Calculated properties

When C16H20FNO2 (space group P1) is calculated with r2SCAN+SOC, the valence spin splitting is 0.00 meV and the conduction spin splitting is 0.00 meV.
We ran r2SCAN+SOC on C18H8B2N4O4 (space group No. 2) and found that its valence spin splitting is 0.00 meV, its valence spin splitting coefficient α is 0.00 eV Å, its conduction spin splitting is 0.00 meV and its conduction spin splitting coefficient α is 0.00 eV Å.
When CsNbOCl4 (space group No. 5) is calculated with r2SCAN+SOC, the valence spin splitting is 4 meV and the conduction spin splitting is 0.00 meV.
When C10H12O4N2 (space group P-1) is calculated with r2SCAN+SOC, the valence spin splitting is 0.00 meV, the valence spin splitting coefficient α is 0.00 eV Å, the conduction spin splitting is 0.00 meV and the conduction spin splitting coefficient α is 0.00 eV Å.
When C18H10FeN4 (space group No. 2) is calculated with r2SCAN+SOC, the valence spin splitting is 0.00 meV, the valence spin splitting coefficient α is 0.00 eV Å, the conduction spin splitting is 0.00 meV and the conduction spin splitting coefficient α is 0.00 eV Å.
We ran r2SCAN+SOC on Sr2NCl (strontium nitride chloride) (space group No. 166) and found that its valence spin splitting is 0.00 meV, its valence spin splitting coefficient α is 0.00 eV Å, its conduction spin splitting is 0.00 meV and its conduction spin splitting coefficient α is 0.00 eV Å.
We ran r2SCAN+SOC on CsAcTa2O7 (space group P4/mmm) and found that its valence spin splitting is 0.00 meV, its valence spin splitting coefficient α is 0.00 eV Å, its conduction spin splitting is 0.00 meV and its conduction spin splitting coefficient α is 0.00 eV Å.
When Sb2Se2S (space group R3m) is calculated with r2SCAN+SOC, the valence spin splitting is 22 meV, the valence spin splitting coefficient α is 0.39 eV Å, the conduction spin splitting is 49 meV and the conduction spin splitting coefficient α is 1.1 eV Å.
When Sr3MgGeN4 (space group No. 52) is calculated with r2SCAN+SOC, the valence spin splitting is 0.00 meV, the valence spin splitting coefficient α is 0.00 eV Å, the conduction spin splitting is 0.00 meV and the conduction spin splitting coefficient α is 0.00 eV Å.
When MgNb2S4 (space group No. 58) is calculated with r2SCAN+SOC, the valence spin splitting is 0.00 meV, the valence spin splitting coefficient α is 0.00 eV Å, the conduction spin splitting is 0.00 meV and the conduction spin splitting coefficient α is 0.00 eV Å.
We ran r2SCAN+SOC on cubic dicalcium silicide and found that its valence spin splitting is 0.00 meV, its valence spin splitting coefficient α is 0.00 eV Å, its conduction spin splitting is 0.00 meV and its conduction spin splitting coefficient α is 0.00 eV Å.
We ran r2SCAN+SOC on Rb2Mg5P4 (space group No. 63) and found that its valence spin splitting is 0.00 meV, its valence spin splitting coefficient α is 0.00 eV Å, its conduction spin splitting is 0.00 meV and its conduction spin splitting coefficient α is 0.00 eV Å.
We ran r2SCAN+SOC on C4H8O2S2 (space group No. 14) and found that its valence spin splitting is 0.00 meV, its valence spin splitting coefficient α is 0.00 eV Å, its conduction spin splitting is 0.00 meV and its conduction spin splitting coefficient α is 0.00 eV Å.
We ran r2SCAN+SOC on Rb3Tl2Cl3F2 (space group I4/mmm) and found that its valence spin splitting is 0.00 meV, its valence spin splitting coefficient α is 0.00 eV Å, its conduction spin splitting is 0.00 meV and its conduction spin splitting coefficient α is 0.00 eV Å.
We ran r2SCAN+SOC on BiF3 (bismuth trifluoride) (space group No. 63) and found that its valence spin splitting is 0.00 meV, its valence spin splitting coefficient α is 0.00 eV Å, its conduction spin splitting is 0.00 meV and its conduction spin splitting coefficient α is 0.00 eV Å.
We ran r2SCAN+SOC on SnB4S7 (space group Pmn21) and found that its valence spin splitting is 1 meV, its valence spin splitting coefficient α is 0.09 eV Å and its conduction spin splitting is 0.00 meV.